Computed values

Calculations on In4As3Te (I-42m, tetragonal) with r2SCAN+rVV10 yield an interband ε2 (3 eV) of 9.6 and an interband ε2 (5 eV) of 7.9.
Calculations on ThCo2Ge2 (I4/mmm, tetragonal) with r2SCAN meta-GGA yield an interband ε2 (3 eV) of 12 and an interband ε2 (5 eV) of 12.
Calculations on La2Zn2Si (C2/m, monoclinic) with r2SCAN meta-GGA yield an interband ε2 (3 eV) of 10 and an interband ε2 (5 eV) of 8.5.
With r2SCAN meta-GGA, we obtain for Rb4Au7Sn2 (R-3m, rhombohedral) an interband ε2 (3 eV) of 8.0 and an interband ε2 (5 eV) of 3.6.
With r2SCAN meta-GGA, we obtain for La2Au3InGe4 (P-4m2, tetragonal) an interband ε2 (3 eV) of 15 and an interband ε2 (5 eV) of 6.4.
With r2SCAN meta-GGA, we obtain for MgRuB (Cmcm, orthorhombic) an interband ε2 (3 eV) of 9.7 and an interband ε2 (5 eV) of 9.8.
Calculations on BaPt4Zn9 (I4/mcm, tetragonal) with r2SCAN meta-GGA yield an interband ε2 (3 eV) of 8.9 and an interband ε2 (5 eV) of 5.2.
With r2SCAN meta-GGA, we obtain for CaLaPt4In2 (P-6m2, hexagonal) an interband ε2 (3 eV) of 9.5 and an interband ε2 (5 eV) of 6.7.
With r2SCAN meta-GGA, we obtain for La2Pd5Cu5 (Pmmm) an interband ε2 (0.5 eV) of 31, an interband ε2 (0.75 eV) of 36, an interband ε2 (1 eV) of 27, an interband ε2 (1.25 eV) of 26, an interband ε2 (1.5 eV) of 28 and an interband ε2 (2 eV) of 23.
Calculations on Y2ScAlC (P4/mmm, tetragonal) with r2SCAN meta-GGA yield an interband ε2 (0.5 eV) of 25, an interband ε2 (0.75 eV) of 19, an interband ε2 (1 eV) of 16, an interband ε2 (1.25 eV) of 14, an interband ε2 (1.5 eV) of 13 and an interband ε2 (2 eV) of 20.
With r2SCAN meta-GGA, we obtain for Y2Au3Ga (Pmm2, orthorhombic) an interband ε2 (3 eV) of 7.5 and an interband ε2 (5 eV) of 7.0.
With r2SCAN meta-GGA, we obtain for Y2ScZrN4 (P2/m, monoclinic) an interband ε2 (3 eV) of 3.8 and an interband ε2 (5 eV) of 4.2.